Computed values

crystal; symmetry; method; result; experiment
lanthanum copper oxysulfide; P4/nmm, no. 129; PBE+U; calculated band gap 2.2 eV; band gap 3.1 eV (298 K)
tantalum metal; Im-3m, no. 229; r2SCAN meta-GGA; bulk modulus 203 GPa; bulk modulus 200 GPa (bcc)